reaction of adsorbed cyclo[C(CHCH)CHCHCHCHCH] with adsorbed O to adsorbed cyclo[C(CHCH)CCHCHCHCH] and OH on Ru(10-15) | r²SCAN+rVV10//rev-vdW-DF2 (remark: the same calculation in rev-vdW-DF2 missed its lab check) | activation barrier from the separately adsorbed reactants: 1.72 eV
amorphous HfO2 with 6.7×10¹⁴ OH/cm², tetrakis(tert-butoxo)hafnium adsorbed on a full inhibitor layer of butanethiol (bound by BuSH + OH* → C4H9S* + H2O; 3.3 per nm²), slab cell with a surface area of 1.19 nm² | rev-vdW-DF2//r²SCAN+rVV10 (remark: not checked against measurements; crowded by its periodic images; one patch of a glass that a learned potential made) | molecular adsorption energy (negative if bound): -0.95 eV
second transition state in the aqueous cleavage of the Ge-Si bond of Ge(SiH3)(OH)2-SiH3 (a cluster model of SiGe) by water (helped by F⁻), 3 further explicit waters, etchant at 1 mol/L, associative path; at this point: Ge-Si breaks | ωB97M-V/SMD//B3LYP-D4 | Ge-Si Wiberg bond order (bond to the leaving group): 0.21 | intrinsic atomic orbital charge on the central Ge: 1.24 e | intrinsic atomic orbital charge on the leaving Si: -0.26 e
CH3CHC* → CH2CHC* + H* on the Si-terminated NiSi2(111) surface | r²SCAN+rVV10//rev-vdW-DF2 (remark: the same calculation in rev-vdW-DF2 missed its lab check) | activation barrier from the adsorbed reactant: 1.13 eV
zinc blende GaN with In on 4.17% of the cation sites, stress-free, one quasi-random Ga46In2N48 cell | r²SCAN+rVV10 (remark: not checked against measurements) | energy relative to the wurtzite phase: 13.9 meV per formula unit
orthorhombic TiSi2 (space group Cmcm), Ti-on-Si antisite, Si 4c site with nearest-neighbor Si at 2.51 Å | r²SCAN + defect scattering theory (remark: not checked against measurements) | residual resistivity in the dilute limit (averaged over directions): 72.6 μΩ cm per at.% | residual resistivity in the dilute limit (along a): 47.7 μΩ cm per at.% | residual resistivity in the dilute limit (along b): 132 μΩ cm per at.% | residual resistivity in the dilute limit (along c): 38.5 μΩ cm per at.%
gaseous Ta(OH), name: hydroxotantalum | binary-encounter-Bethe (BEB) theory on Hartree-Fock orbitals with an ωB97M-V threshold (remark: not checked against measurements; Hartree-Fock's electronic state may differ from DFT's) | total electron-impact ionization cross section at 8 eV: 0.297 Å² | total electron-impact ionization cross section at 10 eV: 1.29 Å² | total electron-impact ionization cross section at 12 eV: 2.31 Å² | total electron-impact ionization cross section at 15 eV: 3.49 Å² | total electron-impact ionization cross section at 20 eV: 5.06 Å² | total electron-impact ionization cross section at 30 eV: 6.79 Å²
oxygen–tantalum neutral-atom pair in isolation, lowest electronic state found, head-on collision, vs. center-of-mass energy | scalar-relativistic LDA (remark: not checked against measurements; lacks spin-orbit coupling, which matters here) | distance of closest approach (at 1 eV): 1.260 Å | distance of closest approach (at 3 eV): 1.236 Å | distance of closest approach (at 10 eV): 1.167 Å | distance of closest approach (at 30 eV): 1.045 Å | distance of closest approach (at 100 eV): 0.856 Å
bare TiN(100) facet, reaction MoF6 → MoF5* + F* (dissociative adsorption), lateral cell area of 1.16 nm² | RPBE//r²SCAN+rVV10 (remark: not checked against measurements; its electronic state is in doubt; the path was followed in a higher electronic state) | reaction energy (from the separated reactants to the product): -4.50 eV
gas-phase reaction Si(OMe)3(OtBu) → Si(OMe)2(OtBu) + OMe | a collision-limit estimate on ωB97M-V//PBE0-D3(BJ) (remark: not checked against measurements) | log10 of an upper bound on the high-pressure rate constant in s⁻¹ (200 °C): -38.0 | log10 of an upper bound on the high-pressure rate constant in s⁻¹ (300 °C): -27.9 | log10 of an upper bound on the high-pressure rate constant in s⁻¹ (400 °C): -20.8
w-InN, F in an interstitial position, chemical potentials referenced to the elemental phases | HSE (remark: an unsure finite-size correction; a lower state may be missing; not checked against measurements) | formation energy with Fermi level in mid gap: -0.53 eV | most stable charge with Fermi level in mid gap: -1 e | formation energy with Fermi level at valence band top (charge +1): -0.39 eV | formation energy with Fermi level at valence band top (charge 0): -0.30 eV | formation energy with Fermi level at valence band top (charge -1): -0.19 eV
MoS2 nanosheet one layer thick, carrying 2.9 F adatoms per square nanometre, A = 1.40 nm² per surface cell | r²SCAN+rVV10 (remark: a rebuilt layer, which a real surface needn't reach; its electronic state is in doubt) | mean Bader charge before the modification (surface Mo bonded to 1 F of the added atoms): 1.33 e | mean Bader charge after the modification (surface Mo bonded to 1 F of the added atoms): 1.51 e | mean length of the intact back bonds to S before the modification (surface Mo bonded to 1 F of the added atoms): 2.403 Å | mean length of the intact back bonds to S after the modification (surface Mo bonded to 1 F of the added atoms): 2.387 Å
sodium–zinc neutral-atom pair in isolation, Na → Zn (at rest), vs. E_lab, classical scattering on the repulsive part of V(r), lowest state found | scalar-relativistic r²SCAN (remark: not checked against measurements) | nuclear stopping cross section (at 135 eV): 145 eV Å² | nuclear stopping cross section (at 405 eV): 256 eV Å² | nuclear stopping cross section (at 1352 eV): 402 eV Å² | nuclear stopping cross section (at 4055 eV): 552 eV Å²
an extra Mo atom in amorphous La2O3, charge +6, mean over cells' lowest sites | r²SCAN (remark: this method missed its lab check; a learned potential made the glass) | distance from Mo to its nearest atom: 1.86 Å
Al4Ca (space group I4/mmm), Ca on Al's site paired with one Al vacancy | RPBE (remark: the same calculation in r2SCAN missed its lab check on diffusion in compounds) | effective formation energy (stoichiometric crystal at 300 °C): 2.05 eV
amorphous mixed oxide of indium, gallium and zinc in the atomic proportions 1:3:6, Zn atom (bonded to 4 O at 1.94 to 2.02 Å) (the higher in coupling of 2 such), defect-free, melt-quenched sample 3 | r²SCAN with semicore states (remark: such values missed their lab check; a learned potential made the glass) | quadrupole coupling C_Q of ⁶⁷Zn: -16.2 MHz